Simulation summary

Hf3N2 (P-3m1) / r2SCAN / calculated band gap: 0.00 eV
VAlInCl6 (P-31c) / r²SCAN+U+rVV10 / calculated band gap: 2.96 eV
AcIF2 (P-3m1) / r²SCAN+rVV10 / calculated band gap: 4.82 eV
AmK6O6 (R-3) / HSE06 / calculated band gap: 2.20 eV
CaSrSi (P4/nmm) / HSE06 / calculated band gap: 0.86 eV
PbLi2RbF5 (P4/mmm) / r2SCAN / calculated band gap: 5.03 eV
CoKSbF6 (P3) / HSE06 / calculated band gap: 4.81 eV
ZnCd3S4 (P-43m) / GW (G₀W₀@r²SCAN) / calculated band gap: 2.53 eV